Computed values

GaY₂H₉ in P3̄m1 was studied in revPBE, where its hole eff. mass (directional harmonic avg.) equals 0.622 mₑ.